Computed values

DD-PBE0 predicts that an O vacancy in amorphous InGaZnO4 (64 sampled sites that can trap electrons, Fermi level at the conduction band minimum) (remark: a learned potential made the glass; not checked against measurements) has a share of sites whose stable charge is 0 of 78 % and a share of sites whose stable charge is +2 of 22 %.
DD-PBE0 gives an O vacancy in amorphous Ga-Zn oxide (Ga:Zn = 1:1) (32 sampled sites that can trap electrons, Fermi level at the conduction band minimum) (remark: a learned potential made the glass; not checked against measurements) a share of sites whose stable charge is 0 of 97 % and a share of sites whose stable charge is +2 of 3 %.
HSE06 hybrid DFT predicts that an O vacancy in amorphous In-Ga-Zn oxide (In:Ga:Zn = 1:3:6) (32 sampled sites that can trap electrons, Fermi level at the conduction band minimum) (remark: a learned potential made the glass; not checked against measurements) has a share of sites whose stable charge is 0 of 62 % and a share of sites whose stable charge is +2 of 38 %.